Calculated properties

InGaZnO4 with an amorphous structure, Zn atom (bonded to 4 O; 3.95 Å from the defect) at an O vacancy holding two H (charge 0; as two H on metals; the missing O was bonded to 1 In, 1 Ga and 1 Zn; nearest metals Ga at 1.9 Å, Zn at 2.3 Å, In at 2.5 Å, Ga at 2.8 Å and Ga at 3.1 Å) by r2SCAN (remark: such values missed their lab check; a learned potential made the glass; includes a lasting rearrangement of the glass) -> ⁶⁷Zn quadrupole coupling C_Q (eQV_zz/h) 27.1 MHz, EFG tensor asymmetry 0.41